1. Ni3In2Bi2 (C2/m), (001) surface, 10.2 Å film: DFT (r2SCAN) work function 4.27 eV
2. HfSSe (P3m1), free-standing 2D crystal, 1 monolayer: PBE+D3(BJ) mean nearest-neighbour (NN) spacing 2.584 Å, height difference Δz between the highest and lowest atoms 3.032 Å, lattice parameter a 3.669 Å
3. C14 Be2Mo (P6_3/mmc), neutral missing Mo atom, supercell of 36 atoms, under beryllium-rich conditions: PET-OMAD-S (machine-learned potential) defect formation enthalpy ΔHf 2.84 eV
4. ordered W0.75Mo0.25S0.25Se1.75 (P3m1), Sb atom occupying a Se lattice site (site 7 of 7), 1 in every 28 substituted: PBE+D3(BJ) (remark: doubtful: the moment doesn't fit the electron count, so bands are partly filled on this k-mesh) net spin magnetic moment per cell 0.630 μ_B, maximum site-projected spin moment 0.083 μ_B